compound & case & functional & remark & result \\
\hline
TiN(100) (clean surface) & reaction RuO4 → RuO3* + O* at a full inhibitor layer of pyridine (bound by pyridine → C5H4N* + ½ H2; 4.5 per nm²), 1.78 nm² supercell & optB88-vdW//r2SCAN+rVV10 & not checked against measurements; its electronic state is in doubt; other bonds change too & reaction energy with the products still adsorbed, referenced to the separated reactants -5.49 eV \\
Ga-site Sn with added H close to the a-Al₂O₃/a-InGaZnO₄ interface & 0.6 Å from interface 1 on the amorphous InGaZnO₄ side & HISS & one site in one model; not checked against measurements & ΔE_pass relative to H₂ molecules, EF at mid-gap of a-InGaZnO₄ (negative = exothermic) -2.04 eV \\